compound  symmetry  functional  remark  energy of mixing from HfZr2Cu and HfTa2Cu in the P4/mmm structure [meV/atom]
HfZrTaCu  I4/mmm  DFT-PBEsol  doubtful: the cell and its end members may not have kept one structure  41.75